carbon at the Σ17 (530) symmetric grain boundary with tilt axis [001] in body-centred cubic molybdenum (interstitial impurity, 3.46 impurity atoms per nm²) was studied in r2SCAN + Landauer transport (remark: this method missed its lab check on pure metals' clean boundaries; the solute changed the boundary's structure; may not be converged), where its specific resistance added to the clean boundary's equals -0.030 fΩ m², its specific resistance equals 0.831 fΩ m², its mean electron reflection probability equals 49.9 % and its Landauer conductance per area equals 0.6009 ×10¹⁵ S/m².
Within LAK + Landauer transport, interstitial F at the asymmetric 52.2° grain boundary (3 -4 0)/(2 -11 10) (Σ75) in fcc Cu (site ranked 45 of 62 from the most stable by a learned potential, 1.04 solute atoms per nm²) (remark: the same calculation in r2SCAN missed its lab check on pure metals' clean boundaries; the solute changed the boundary's structure) is found to have a specific resistance added to the clean boundary's of 0.121 fΩ m², a specific resistance of 0.323 fΩ m², a mean electron reflection probability of 27.3 % and a Landauer conductance per area of 0.8474 ×10¹⁵ S/m².
the O-doped (10-11)[1-210] symmetric tilt grain boundary in hcp Ru (interstitial impurity, 1.52 impurity atoms per nm²) was studied in r2SCAN + Landauer transport (remark: this method missed its lab check on pure metals' clean boundaries; may not be converged), where its specific resistance added to the clean boundary's equals 0.146 fΩ m², its specific resistance equals 0.431 fΩ m², its mean electron reflection probability equals 41.2 % and its Landauer conductance per area equals 0.9558 ×10¹⁵ S/m².